Calculated properties

At the r2SCAN+rVV10 with HSE06 band edges level, rhombohedral ZrCl2(0001) with a cubic LaMg3(111) overlayer (remark: this method failed a lab check: a barrier's change between two metals on one substrate) shows an electron barrier height of 0.47 eV and a hole barrier height of 0.90 eV.
At the r2SCAN level, the SiO2–Ir3Y interface (remark: a learned potential made the glass) shows an eWF of 3.849 eV, a vacuum work function of the electrode cleaved from the insulator of 3.057 eV and an unrelaxed W_ad of 1.489 J/m^2.
At the r2SCAN+rVV10 level, tetragonal CdSnAs2(110) covered by cubic InP(110) (remark: not checked against measurements) shows a barrier height for holes going from InP to CdSnAs2 of -0.40 eV and a barrier height for electrons going from CdSnAs2 to InP of 0.65 eV.
According to r2SCAN+rVV10, cubic Cu(111) on a trigonal Nd2O2Se(0001) substrate has a shortest distance across the interface of 2.13 angstrom and a dipole-induced potential shift at the interface of 1.49 eV.